First-principles data

At the rev-vdW-DF2 level, the reaction Ir(MeCp)(chd)* → Ir(chd)* + (MeCp)* on Ir(100) (chd: 1,3-cyclohexadiene) (remark: this method missed its lab check; an adsorbate's ring lies on the surface, and has nearly left its metal) shows an ETS − EIS, with the adsorbed reactant as initial state of 0.67 eV.
According to optB88-vdW//rev-vdW-DF2, the CH3CH2OH* → CH3CH2O* + H* step on ruthenium(0001) carrying 3.1 preadsorbed N,N'-dimethylacetamidinate (Me-amd) ligands per nm² (1.59 nm² cell, Me-amd: N,N'-dimethylacetamidinate) (remark: the same calculation in rev-vdW-DF2 missed its lab check on clean surfaces' barriers) has an ETS − EIS, with the adsorbed reactant as initial state of 0.78 eV and an activation energy of the reverse reaction from the separately adsorbed products of 1.02 eV.
According to r²SCAN+rVV10//rev-vdW-DF2, the reaction Mo((CH3)3CN)2(N(CH3)2)2* → Mo((CH3)3CN)2(N(CH3)2)* + N(CH3)2* on Mo(110) precovered with 14.3 Al per nm² (lateral cell area: 1.75 nm²) (remark: the same calculation in rev-vdW-DF2 missed its lab check on clean surfaces' barriers) has an ETS − EIS, with the adsorbed reactant as initial state of 0.18 eV, a transition-state energy relative to the gas-phase reactant of -2.37 eV and a change in apparent activation energy relative to the clean surface, both measured from the gas phase of 2.17 eV.
At the r²SCAN+rVV10//rev-vdW-DF2 level, the reaction AlH2(dmap)* → AlH(dmap)* + H* on Al-terminated Ni2Al3(10-11) (dmap: 1-dimethylamino-2-propoxide) (remark: the same calculation in rev-vdW-DF2 missed its lab check) shows an ETS − EIS, with the adsorbed reactant as initial state of 0.65 eV and a transition-state energy relative to the gas-phase reactant of -2.27 eV.
At the r²SCAN+rVV10//rev-vdW-DF2 level, the reaction NiCp(NO)* → Ni(NO)* + (Cp)* on Ni/Si-terminated NiSi(111) precovered with 2.6 N(CH3)2 per nm² (lateral cell area: 1.16 nm²) (remark: the same calculation in rev-vdW-DF2 missed its lab check on clean surfaces' barriers; the layer rearranges into a higher form than its reference, and a lower one may exist; an adsorbed state may be short-lived; the path may rise further; only an estimate, as no saddle converged) shows an ETS − EIS, with the adsorbed reactant as initial state of 1.69 eV.
At the r²SCAN+rVV10//rev-vdW-DF2 level, the reaction Al(CH3)2Cl* → Al(CH3)Cl* + CH3* on Al/Cu-terminated θ-CuAl2(101) (remark: the same calculation in rev-vdW-DF2 missed its lab check) shows an ETS − EIS, with the adsorbed reactant as initial state of 0.47 eV and a transition-state energy relative to the gas-phase reactant of -1.02 eV.
According to optB88-vdW//rev-vdW-DF2, the reaction Ni(Me-amd)2* → Ni(Me-amd)* + Me-amd* on Al/Ni-terminated NiAl(110) precovered with 4.9 CN per nm² (1.64 nm² cell, Me-amd: N,N'-dimethylacetamidinate) (remark: the same calculation in rev-vdW-DF2 missed its lab check on clean surfaces' barriers; the saddle has no imaginary mode on a rigid slab; the barrier may be too low, as DFT didn't follow the whole path) has an ETS − EIS, with the adsorbed reactant as initial state of 0.68 eV.
At the r²SCAN+rVV10//rev-vdW-DF2 level, CH3Cl* dissociation to CH3* + Cl* at the (100) surface of rhodium (remark: the same calculation in rev-vdW-DF2 missed its lab check) shows an ETS − EIS, with the adsorbed reactant as initial state of 0.65 eV and a transition-state energy relative to the gas-phase reactant of -0.16 eV.